{"compound": "Pd4Se", "space_group": "P-421c", "method": "DFT (r2SCAN)", "volumetric mass density [g cm⁻³]": 10.59, "energy above the lowest-energy combination of other phases [meV per atom]": -7, "atomization energy per atom [eV/atom]": 3.95, "electronic density of states at the Fermi level N(EF) [per eV per atom]": 0.45, "experiment": "density = 10.74 g/cm³ (pycnometry)"}
{"compound": "BaPdSi₃", "space_group": "I4mm", "method": "DFT (r2SCAN)", "volumetric mass density [g cm⁻³]": 5.46, "energy above the lowest-energy combination of other phases [meV per atom]": 28, "atomization energy per atom [eV/atom]": 4.53, "electronic density of states at the Fermi level N(EF) [per eV per atom]": 0.35}
{"compound": "UVC₂", "space_group": "Pnma", "method": "r²SCAN+rVV10", "volumetric mass density [g cm⁻³]": 11.01, "energy above the lowest-energy combination of other phases [meV per atom]": -38, "atomization energy per atom [eV/atom]": 7.08, "electronic density of states at the Fermi level N(EF) [per eV per atom]": 0.78}
{"compound": "meisserite (Na₅UO₂(HSO₄)(SO₄)₃·H₂O)", "method": "r²SCAN+rVV10", "volumetric mass density [g cm⁻³]": 3.40, "energy above the lowest-energy combination of other phases [meV per atom]": 0, "atomization energy per atom [eV/atom]": 4.61}
{"compound": "NaSrAu2In2", "space_group": "Pmn21", "method": "DFT (r2SCAN)", "volumetric mass density [g cm⁻³]": 8.18, "energy above the lowest-energy combination of other phases [meV per atom]": -8, "atomization energy per atom [eV/atom]": 3.00, "electronic density of states at the Fermi level N(EF) [per eV per atom]": 0.40}
{"compound": "Zn(C4H6N2)(HPO3)", "space_group": "P21/c", "method": "r²SCAN+rVV10", "volumetric mass density [g cm⁻³]": 2.00, "energy above the lowest-energy combination of other phases [meV per atom]": 180, "atomization energy per atom [eV/atom]": 4.55}
{"compound": "Hg3TeSe2", "space_group": "Cc", "method": "DFT (r2SCAN)", "volumetric mass density [g cm⁻³]": 7.83, "energy above the lowest-energy combination of other phases [meV per atom]": 10, "atomization energy per atom [eV/atom]": 1.68, "electronic density of states at the Fermi level N(EF) [per eV per atom]": 0.01}
{"compound": "SrZnBi₂", "space_group": "I4/mmm", "method": "r²SCAN+rVV10", "volumetric mass density [g cm⁻³]": 8.10, "energy above the lowest-energy combination of other phases [meV per atom]": 18, "atomization energy per atom [eV/atom]": 2.72, "electronic density of states at the Fermi level N(EF) [per eV per atom]": 0.16}
{"compound": "TbNi₆Si₄", "space_group": "P6̄m2", "method": "DFT (r2SCAN)", "volumetric mass density [g cm⁻³]": 7.56, "energy above the lowest-energy combination of other phases [meV per atom]": 4, "electronic density of states at the Fermi level N(EF) [per eV per atom]": 0.51}
{"compound": "TlSmS2", "space_group": "R-3m", "method": "DFT (r2SCAN)", "volumetric mass density [g cm⁻³]": 6.34, "energy above the lowest-energy combination of other phases [meV per atom]": -23}
{"compound": "NaCuMg₂₈Al₂O₃₂", "space_group": "Cmmm", "method": "r²SCANh", "volumetric mass density [g cm⁻³]": 3.75, "energy above the lowest-energy combination of other phases [meV per atom]": 43}
{"compound": "Ta24VW7", "space_group": "Fmmm", "method": "DFT (r2SCAN)", "volumetric mass density [g cm⁻³]": 16.94, "energy above the lowest-energy combination of other phases [meV per atom]": 12, "atomization energy per atom [eV/atom]": 7.91, "electronic density of states at the Fermi level N(EF) [per eV per atom]": 0.89}
{"compound": "Pb4Zr3TiO12", "space_group": "Pm", "method": "DFT (r2SCAN)", "volumetric mass density [g cm⁻³]": 7.84, "energy above the lowest-energy combination of other phases [meV per atom]": 31, "atomization energy per atom [eV/atom]": 6.02}
{"compound": "MgZnSeS", "space_group": "P3m1", "method": "DFT (r2SCAN)", "volumetric mass density [g cm⁻³]": 3.66, "energy above the lowest-energy combination of other phases [meV per atom]": 23, "atomization energy per atom [eV/atom]": 3.40}
{"compound": "Fe₃Ni₄Ga", "space_group": "I4/mmm", "method": "DFT (r2SCAN)", "volumetric mass density [g cm⁻³]": 8.58, "energy above the lowest-energy combination of other phases [meV per atom]": 24, "atomization energy per atom [eV/atom]": 4.59, "electronic density of states at the Fermi level N(EF) [per eV per atom]": 0.50}
{"compound": "Y₁₆Al₁₅RuO₄₈", "space_group": "P1̄", "method": "r²SCAN0", "volumetric mass density [g cm⁻³]": 5.54, "energy above the lowest-energy combination of other phases [meV per atom]": 7}